Calculated properties

With RPBE on r²SCAN geometries, we obtain for the recoil ejection of Cl from the surface of amorphous HfO2 with 6.7 OH per nm², then modified (added HCl: 0.8 per nm²) (kick along the outward normal to the Cl atom, which has 1 Cl-Hf bond to the surface and lies 1.27 Å below the highest atom, 1.19 nm² cell at 0 K) (remark: not checked against measurements; a learned potential made the glass) an unrelaxed removal energy of neutral Cl (all atoms fixed) of 5.27 eV.